{"compound": "amorphous In-Ga oxide (In:Ga = 2:1)", "system": "In atom (bonded to 5 O and 1 H; to 6 O without the defect; 2.14 Å from the defect) at an O vacancy holding one H (charge +1; as H on metal; the missing O was bonded to 4 In; nearest metals In at 2.0 Å, In at 2.3 Å, In at 2.4 Å, In at 2.5 Å and In at 3.3 Å)", "method": "r2SCAN", "remark": "such values missed their lab check, which had only other elements; a learned potential made the glass; includes a lasting rearrangement of the glass", "indium-115 quadrupolar coupling C_Q [MHz]": -166, "asymmetry parameter η of the electric field gradient tensor": 0.79}
{"compound": "amorphous oxide of In and Zn in the atomic ratio 5:1", "system": "O atom (bonded to 3 In; 3.72 Å from the defect) at interstitial H (charge +1; as a hydroxyl; nearest metals In at 2.4 Å, In at 2.6 Å, Zn at 2.8 Å, In at 2.8 Å and In at 2.8 Å)", "method": "r2SCAN", "remark": "such values missed their lab check; a learned potential made the glass", "C_Q(¹⁷O) [MHz]": 4.95, "asymmetry parameter η of the electric field gradient tensor": 0.78}
{"compound": "hydroxyl-covered α-Al₂O₃(1-102) bearing 4.1 bridging and 4.1 terminal OH per nm²", "system": "C atom (in CH3; bonded to 3 H, and to Al of the surface) of reacted AlMe3 (split into C2H6Al (on Al and O) and CH3 (on Al)), coverage 0.82 per nm²", "method": "r²SCAN+rVV10", "remark": "other products may be lower", "carbon–hydrogen bond length [Å]": 1.09, "r(C_ads–Al_surf) [Å]": 1.99, "vertical offset Δz from the highest non-H atom of the pre-adsorption surface [Å]": 0.5}
{"compound": "wurtzite ZnO", "space_group": "P63mc", "system": "Re on Zn's site, net spin 1 μB at charge +4 and 2 μB at charge +3", "method": "DD-r²SCAN", "remark": "an unsure charge correction; such values missed their lab check", "structural relaxation energy of the q = +4 state from the atomic positions of the q = +3 state [eV]": 0.99, "mean number of phonons emitted (Huang–Rhys factor) on relaxing in charge state +4 from the charge +3 geometry": 32, "ħΩ (charge +4, +4/+3 configuration coordinate) [meV]": 27, "structural relaxation energy of the q = +3 state from the atomic positions of the q = +4 state [eV]": 1.08, "mean number of phonons emitted (Huang–Rhys factor) on relaxing in charge state +3 from the charge +4 geometry": 34, "ħΩ (charge +3, +4/+3 configuration coordinate) [meV]": 28}
{"compound": "beta-Ga2O3", "space_group": "C2/m", "system": "C on O's site next to Ti on Ga's site, charge 0, spin 1/2, on the Ga site with 6 O at a mean 2.00 Å and the O site with 3 Ga at a mean 1.87 Å, about Cs symmetry, nucleus: Ga with 3 O at 1.86 to 1.89 Å and 1 C at 1.89 Å, 1.89 Å from the atom with the most spin, mean of 2 alike", "method": "DD-PBE0 on HSE06 geometries", "remark": "this charge is never the stable one; the isotropic part lacks core polarization", "⁶⁹Ga isotropic hyperfine coupling [MHz]": -124, "Ga-69 dipolar hyperfine constant A_dip (A∥ = A_iso + 2A_dip) [MHz]": 4.01}
{"compound": "4H-SiC", "space_group": "P63mc", "system": "Cu on Si's site, 4H polytype, hexagonal (h) Si site, charge -2, 1 unpaired electron, no free-carrier scattering, 1e20 defects/cm³, 300 K, relaxation-time approximation", "method": "HSE06 (partly with r²SCAN force constants) + T-matrix and Boltzmann transport", "remark": "the same calculation in r2SCAN missed its lab check on dopants that give free carriers; the defect's scattering is probably a little low; leaves out scattering by the defect's spin or reorientation; rough, as its electronic state depends on the k-points", "phonon frequency at 50% cumulative lattice thermal conductivity [THz]": 2.4, "phonon mean free path at 50% cumulative thermal conductivity [nm]": 1600}
{"compound": "initially bare diamond(100), with symmetric dimers (2×1), after adsorbing 1.0 HCl per nm²", "system": "1.01 nm² cell", "method": "r²SCAN+rVV10", "remark": "from a provisional projection; r2SCAN+rVV10's magnetism here may be an artefact", "Cl-C ICOHP (avg.), added Cl attached to 1 C [eV]": -8.26, "⟨ICOBI⟩(Cl–C), added Cl, CN_C = 1": 0.96}
{"compound": "H-Ge(100) surface (2×1, 1 H on each dimer atom)", "system": "etch step (*Ge)2(*GeH)Ge• + SF4(g) → (*Ge)2(*GeH)GeF + SF3(g) (the dangling bond taking F from SF4), 1.28 nm² cell", "method": "HSE06-D3(BJ)//r²SCAN+rVV10 with a ωB97M-V cluster correction", "remark": "r2SCAN+rVV10 missed its lab check on barriers; semilocal DFT tends to lower or remove radicals' barriers", "intrinsic activation barrier (referenced to the adsorbed reactants) [eV]": 0.53, "ΔETS vs. isolated reactants [eV]": 0.34, "overall barrier height (greatest energy of any state above any preceding one, desorption steps included) [eV]": 0.53}
{"compound": "complex of one oxygen vacancy and 2 hydrogen atoms near the interface of HfO₂ on Ge(001)", "system": "0.4 Å into the amorphous HfO2 from interface 1, the upper (001) face of Ge against HfO2", "method": "HISS", "remark": "one site in one model; includes a wider rearrangement of the stack; its rebonding leaves an atom further out short of a bond; not checked against measurements", "binding energy of 2 H relative to free atoms (positive = bound), in charge state -1 before and after [eV]": 4.56}
{"compound": "near-interface oxygen vacancy in the a-Al₂O₃/SnO(001) stack", "system": "2.7 Å into the SnO from interface 1, total charge 0, reaction: the O vacancy + H2 → 2 H on its cations", "method": "HISS + transition-state theory with a kT/h prefactor", "remark": "one path at one site in one model; not checked against measurements", "common logarithm of the forward rate coefficient in s⁻¹, with zero-point correction, at 125 °C": -0.5, "common logarithm of the forward rate coefficient in s⁻¹, with zero-point correction, at 400 °C": 5.2, "log10(k_rev/s⁻¹) with zero-point energy correction at 125 °C": 1.6, "log10(k_rev/s⁻¹) with zero-point energy correction at 400 °C": 6.5}
{"compound": "one NO molecule on free-standing monolayer 1H-MoS2 with a vacancy of one Mo and all its six S neighbours", "method": "HSE06-D3(BJ) on r²SCAN+rVV10 geometries", "remark": "r2SCAN+rVV10 missed its lab check on the few such cases measured; the molecule can also react with the sheet", "adsorption energy E_ads in the physisorbed state (negative when bound) [eV]": -0.159}
{"compound": "monoclinic HfO₂", "space_group": "P2₁/c, monoclinic", "system": "Nb–H complex (Nb_Hf–Hᵢ), net spin 1 μB at charge +1 and 0 μB at charge 0, in a metastable form at charge +1", "method": "HISS", "remark": "a lower electronic state was found; such values missed their lab check", "vertical excitation energy from the defect level to the CBM, initial charge state 0 [eV]": 5.56}